Simulation summary

optB86b-vdW on r²SCAN geometries predicts that vacancy-mediated niobium diffusion in cubic AlIr in Pm$\bar{3}$m, cubic (substitutional on the Al site, paired with V_Al) (remark: not checked against measurements; activation energies built on it missed their lab check) has a 3D migration barrier of 3.37 eV and a highest saddle-point energy for solute jumps, relative to the most stable solute–vacancy pair of 3.37 eV. r2SCAN gives Cr migration by the vacancy mechanism in NbN in P-6m2 (on Nb's site, paired with a vacancy of Nb) (remark: not checked against measurements; activation energies built on it missed their lab check) a migration barrier within the (001) plane of 2.52 eV, an upper limit on the migration energy for diffusion in all three dimensions of 3.43 eV and a highest saddle-point energy for solute jumps, relative to the most stable solute–vacancy pair of 1.90 eV. r2SCAN predicts that diffusion of the interstitial H along the (112)[1-10] symmetric tilt grain boundary in C11b MoSi2 (remark: not checked against measurements) has a migration barrier along [1$\bar{1}$0] of 0.68 eV, a migration barrier along [11$\bar{1}$] of 1.16 eV, a lowest activation energy for migration along the boundary minus that in the bulk of 0.32 eV and a migration barrier in the easiest direction minus the bulk's, plus the segregation energy of -0.58 eV. PBEsol on r²SCAN geometries gives vacancy-mediated platinum diffusion in orthorhombic TiSi$_2$ in Cmcm, orthorhombic (Ti-site substitution plus Ti vacancy, a < c < b cell convention) (remark: not checked against measurements; activation energies built on it missed their lab check) a migration energy along [001] of 4.00 eV, an upper limit on the migration energy for diffusion in all three dimensions of 6.26 eV and a highest saddle-point energy for solute jumps, relative to the most stable solute–vacancy pair of 3.88 eV. optB86b-vdW on r²SCAN geometries gives Mo$_\text{i}$ diffusion in hexagonal TaN in P$\bar{6}$2m, hexagonal (remark: not checked against measurements; a lower path may be missing) a migration barrier within the (001) plane of 1.92 eV and an upper limit on the migration energy for diffusion in all three dimensions of 2.19 eV.